Simulation summary

1. rhombohedral Sr₃Lu₄O₉ [No. 146]: TASK hole mass (harmonic mean over directions) 1.403 m_e